First-principles data

Zr₈In (I4/mmm, No. 139) | r2SCAN | density 6.77 g/cm^3 | energy relative to competing phases 37 meV per atom | cohesive energy (E_coh) 5.42 eV/atom | total density of states (TDOS) at EF 0.96 per eV per atom
TiTaAuN (P3̄m1, No. 164), (0001)-oriented surface | PBEsol | work function 4.40 eV
LuSc₂WRu₄ (P4/mmm, No. 123) | r2SCAN | density 10.79 g/cm^3 | energy relative to competing phases -8 meV per atom | cohesive energy (E_coh) 6.19 eV/atom | total density of states (TDOS) at EF 0.27 per eV per atom
AuGaS₂ (Ibam, No. 72) | HSE06+D3 | magnetization M 0.00 μ_B/atom